First-principles data

Formula, Space group, Method, Result
BaPdO₂, P4/mmm, r²SCAN, states at the Fermi level 0.38 per eV per atom
Sc₃Pd₄Al, I4/mmm, r²SCAN, bulk modulus 130 GPa
C₃H₅N₅O₃Zn, Cc, HSE, calculated least direct gap 6.29 eV; calculated band gap with spin-orbit coupling 6.24 eV
LiUTiS₄, Imma, r²SCAN, site moments (U) 1.98 μB; site moments (Ti) 0.72 μB